Calculated properties

aqueous cleavage of the Si-O bond of Si(OH)3-OH by HF2⁻ with NH4⁺, 3 additional explicit water molecules, 1 M preassociated etchant, associative pathway by LC-ωPBE-D3(BJ)/SMD//B3LYP-D4 (remark: this method missed its lab check; the change with temperature is unreliable) => log10 of the per-bond transition state theory rate in s⁻¹ at 80 °C with 1 M preformed etchant complex 3.8
Si–C bond cleavage in the SiC or SiCO cluster model Si(CH2SiH3)2F-CH2SiH3 by OH⁻ in aqueous solution, 3 extra explicit H2O, [etchant] = 1 M, associative pathway by r²SCAN-D4/SMD//B3LYP-D4 (remark: this method missed its lab check; the change with temperature is unreliable) => base-10 logarithm of the per-bond Eyring rate in s⁻¹ at 80 °C and an etchant concentration of 1 mol L⁻¹ -3.9
breaking of the Si-O bond in a cluster model of SiO2, Si(OH)2F-OSiH3, on reaction with HF in the aqueous phase, no further explicit waters, etchant at 1 mol/L, associative path by ωB97M-V/C-PCM//B3LYP-D4 (remark: this method missed its lab check; the change with temperature is unreliable) => base-10 logarithm of the per-bond Eyring rate in s⁻¹ at 80 °C and an etchant concentration of 1 mol L⁻¹ -2.6
the aqueous cleavage of the Si-Si bond of Si(OH)-Si at a corner of a ten-atom cage cut from silicon and capped with H, as on a (111) face (a cluster model of silicon) by F⁻, 3 further explicit waters, etchant at 1 mol/L, associative path by LC-ωPBE-D3(BJ)/SMD//B3LYP-D4 (remark: this method missed its lab check; the change with temperature is unreliable) => base-10 logarithm of the per-bond Eyring rate in s⁻¹ at 80 °C and an etchant concentration of 1 mol L⁻¹ -2.2
hydrolytic Si–N scission mediated by aqueous HF in a Si(OH)3-N(SiH3)2 cluster representing silicon nitride, 3 extra explicit H2O, [etchant] = 1 M, associative pathway by r²SCAN-D4/SMD//B3LYP-D4 (remark: this method missed its lab check; the change with temperature is unreliable; ωB97M-V's Si-N barriers are far below those from measured etch rates) => base-10 logarithm of the per-bond Eyring rate in s⁻¹ at 80 °C and an etchant concentration of 1 mol L⁻¹ -0.3
aqueous cleavage of the Sn-O bond of Sn(OH)3-OGa(OH)2(H2O) (a cluster model of an oxide of In, Ga, Zn or Sn, such as IGZO or ITO) by H2O2 (keeping its O-O bond), explicit solvation by 3 further H2O, 1 mol dm⁻³ etchant, mechanism in which the metal first coordinates the new ligand by PBE0-D3(BJ)/SMD//B3LYP-D4 (remark: this method missed its lab check; the change with temperature is unreliable; the metal has fewer neighbors than in many solids, so may react far more easily than its film; the metal may hold too few waters; ωB97M-V's barriers on metals are below measured ones; forms with a further bridge, which can be much lower, were left out) => base-10 logarithm of the per-bond Eyring rate in s⁻¹ at 80 °C and an etchant concentration of 1 mol L⁻¹ 6.0
aqueous oxidation of the Si-H bond of SiH(SiH3)2-H (a cluster model of silicon) by H2O2 with HCl, 3 extra waters included explicitly, relative to the preassociated etchant at 1 M, single-step oxidation path by PBE0-D3(BJ)/SMD//B3LYP-D4 (remark: this method missed its lab check; the change with temperature is unreliable) => log10 of the per-bond transition state theory rate in s⁻¹ at 80 °C with 1 M preformed etchant complex -6.0
aqueous cleavage of the Si-C bond of Si(OH)3-CH=CH2 (a cluster model of a low-k film, as made or after a plasma) by OH⁻, 3 extra explicit H2O, [etchant] = 1 M, associative pathway by PBE0-D3(BJ)/SMD//B3LYP-D4 (remark: this method missed its lab check; the change with temperature is unreliable; B3LYP-D4 and ωB97M-V disagree, so the saddle may be misplaced) => base-10 logarithm of the per-bond Eyring rate in s⁻¹ at 80 °C and an etchant concentration of 1 mol L⁻¹ -4.2
acid hydrolysis of the Ga–As bond in the GaAs cluster model Ga(OH)2(H2O)-AsH2 by aqueous H3O⁺, no further explicit waters, etchant at 1 mol/L, hydrolysis by PBE0-D3(BJ)/SMD//B3LYP-D4 (remark: this method missed its lab check; the change with temperature is unreliable; the metal has fewer neighbors than in many solids, so may react far more easily than its film; the metal may hold too few waters; with so few waters the separated reactants lie too high, so the etchant seems too reactive; ωB97M-V's barriers on metals are below measured ones) => base-10 logarithm of the per-bond Eyring rate in s⁻¹ at 80 °C and an etchant concentration of 1 mol L⁻¹ 2.6, base-10 logarithm of the per-bond Eyring rate in s⁻¹ at 160 °C and an etchant concentration of 1 mol L⁻¹ 4.6
the aqueous cleavage of the Si-C bond of Si(OH)3-CH2OH (a cluster model of a low-k film, as made or after a plasma) by water, 3 further explicit waters, in pure water, associative path by r²SCAN-D4/SMD//B3LYP-D4 (remark: this method missed its lab check; the change with temperature is unreliable) => lg(k/s⁻¹) per bond from Eyring theory in pure H2O at 80 °C -12.2, lg(k/s⁻¹) per bond from Eyring theory in pure H2O at 160 °C -9.3
aqueous Ti–N bond cleavage by H2O2 (O–O bond intact) in the Ti(OH)3-NH2 cluster model of an oxidized titanium nitride surface, explicit solvation by 3 further H2O, 1 mol dm⁻³ etchant, mechanism in which the metal first coordinates the new ligand by ωB97M-V/C-PCM//B3LYP-D4 (remark: this method missed its lab check; the change with temperature is unreliable; the metal has fewer neighbors than in many solids, so may react far more easily than its film; the metal may hold too few waters; ωB97M-V's barriers on metals are below measured ones) => base-10 logarithm of the per-bond Eyring rate in s⁻¹ at 80 °C and an etchant concentration of 1 mol L⁻¹ 3.7
Si–O scission by 2 HF(aq) in the Si(OH)F2-OSiH3 cluster representing SiO2, 3 additional explicit water molecules, 1 M preassociated etchant, associative pathway by LC-ωPBE-D3(BJ)/SMD//B3LYP-D4 (remark: this method missed its lab check; the change with temperature is unreliable) => log10 of the per-bond transition state theory rate in s⁻¹ at 80 °C with 1 M preformed etchant complex 5.4
the aqueous cleavage of the In-O bond of In(OH)2(H2O)-OIn(OH)2(H2O) (a cluster model of In2O3) by HCl, 3 further explicit waters, etchant at 1 mol/L, its parts already together, a path on which the metal first binds the new group by PBE0-D3(BJ)/SMD//B3LYP-D4 (remark: this method missed its lab check; the change with temperature is unreliable; the metal has fewer neighbors than in many solids, so may react far more easily than its film; the metal may hold too few waters; ωB97M-V's barriers on metals are below measured ones; forms with a further bridge, which can be much lower, were left out) => log10 of the per-bond transition state theory rate in s⁻¹ at 80 °C with 1 M preformed etchant complex 8.5
the aqueous cleavage of the Si-O bond of Si(OH)3-OSiH3 (a cluster model of SiO2) by acid hydrolysis with H3O⁺, 3 further explicit waters, etchant at 1 mol/L, associative path by ωB97M-V/C-PCM//B3LYP-D4 (remark: this method missed its lab check; the change with temperature is unreliable; probably too high, as the hydronium must stay beside the bond) => base-10 logarithm of the per-bond Eyring rate in s⁻¹ at 80 °C and an etchant concentration of 1 mol L⁻¹ -1.3, base-10 logarithm of the per-bond Eyring rate in s⁻¹ at 160 °C and an etchant concentration of 1 mol L⁻¹ -0.6
aqueous cleavage of the Si-N bond of Si(NH2)3-NHSiH3 (a cluster model of silicon nitride) by water (helped by acetic acid), 3 extra explicit H2O, [etchant] = 1 M, associative pathway by r²SCAN-D4/SMD//B3LYP-D4 (remark: this method missed its lab check; the change with temperature is unreliable; ωB97M-V's Si-N barriers are far below those from measured etch rates) => base-10 logarithm of the per-bond Eyring rate in s⁻¹ at 80 °C and an etchant concentration of 1 mol L⁻¹ 8.2
aqueous oxidation of the Si-Si bond of Si(BH3⁻)(SiH3)(OH)-SiH3 (a cluster model of silicon with boron) by HO2⁻, microsolvated by 3 additional H2O, c(etchant) = 1 mol/L, oxidation in multiple steps by PBE0-D3(BJ)/SMD//B3LYP-D4 (remark: this method missed its lab check; the change with temperature is unreliable; continuum solvation is poor at so high a charge) => base-10 logarithm of the per-bond Eyring rate in s⁻¹ at 80 °C and an etchant concentration of 1 mol L⁻¹ 3.4
aqueous reaction Si(NH2)(OH)2-NH2 + HF2⁻ (Si–N scission, SiN_x cluster model), 3 extra explicit H2O, [etchant] = 1 M, associative pathway by PBE0-D3(BJ)/SMD//B3LYP-D4 (remark: this method missed its lab check; the change with temperature is unreliable; ωB97M-V's Si-N barriers are far below those from measured etch rates) => base-10 logarithm of the per-bond Eyring rate in s⁻¹ at 80 °C and an etchant concentration of 1 mol L⁻¹ 5.3
hydrolytic ring opening of the silicon nitride model cluster Si(NH2)2NH(SiH2NH) at the Si–N bond of Si(NH2)2-NH with H3PO4 assistance in aqueous solution, 3 extra explicit H2O, [etchant] = 1 M, associative pathway by LC-ωPBE-D3(BJ)/SMD//B3LYP-D4 (remark: this method missed its lab check; the change with temperature is unreliable; probably overstates the barrier, as another protonated group would leave first; another path, with a much lower barrier, may be taken instead; ωB97M-V's Si-N barriers are far below those from measured etch rates) => base-10 logarithm of the per-bond Eyring rate in s⁻¹ at 80 °C and an etchant concentration of 1 mol L⁻¹ 0.1, base-10 logarithm of the per-bond Eyring rate in s⁻¹ at 160 °C and an etchant concentration of 1 mol L⁻¹ 2.5
aqueous oxidation of the Si-H bond of Si(SiH3)2F-H (a cluster model of silicon) by H2O2 with HF, 3 extra waters included explicitly, relative to the preassociated etchant at 1 M, single-step oxidation path by LC-ωPBE-D3(BJ)/SMD//B3LYP-D4 (remark: this method missed its lab check; the change with temperature is unreliable) => log10 of the per-bond transition state theory rate in s⁻¹ at 80 °C with 1 M preformed etchant complex -6.3
Si(NH2)2F-NH2 + HF reaction in water (Si–N bond breaking, silicon nitride cluster model), 3 extra explicit H2O, [etchant] = 1 M, associative pathway by ωB97M-V/C-PCM//B3LYP-D4 (remark: this method missed its lab check; the change with temperature is unreliable; ωB97M-V's Si-N barriers are far below those from measured etch rates) => base-10 logarithm of the per-bond Eyring rate in s⁻¹ at 80 °C and an etchant concentration of 1 mol L⁻¹ 7.0
scission of the B–O bond in the borosilicate glass model cluster B(OH)2-OSi(OH)3 by aqueous H2F3⁻, 3 extra explicit H2O, [etchant] = 1 M, associative pathway by r²SCAN-D4/SMD//B3LYP-D4 (remark: this method missed its lab check; the change with temperature is unreliable) => base-10 logarithm of the per-bond Eyring rate in s⁻¹ at 80 °C and an etchant concentration of 1 mol L⁻¹ 7.6
aqueous cleavage of the Si-C bond of Si(OH)3-CH2SiH3 (a cluster model of SiC or SiCO) by water (helped by NH3), 3 extra explicit H2O, [etchant] = 1 M, associative pathway by LC-ωPBE-D3(BJ)/SMD//B3LYP-D4 (remark: this method missed its lab check; the change with temperature is unreliable) => base-10 logarithm of the per-bond Eyring rate in s⁻¹ at 80 °C and an etchant concentration of 1 mol L⁻¹ -10.6
aqueous cleavage of the Si-O bond of Si(OH)-O at a corner of the prism Si6O9, on the edge between its two triangles, whose other corners bear H (a cluster model of SiO2) by OH⁻, 3 extra explicit H2O, [etchant] = 1 M, associative pathway by PBE0-D3(BJ)/SMD//B3LYP-D4 (remark: this method missed its lab check; the change with temperature is unreliable) => base-10 logarithm of the per-bond Eyring rate in s⁻¹ at 80 °C and an etchant concentration of 1 mol L⁻¹ 2.3
OH⁻-induced splitting of Si(OH)3-OSi(OH)3 (SiO2 model cluster) at its Si–O bond under aqueous conditions, no further explicit waters, etchant at 1 mol/L, associative path by LC-ωPBE-D3(BJ)/SMD//B3LYP-D4 (remark: this method missed its lab check; the change with temperature is unreliable; with so few waters the separated reactants lie too high, so the etchant seems too reactive) => base-10 logarithm of the per-bond Eyring rate in s⁻¹ at 80 °C and an etchant concentration of 1 mol L⁻¹ 7.3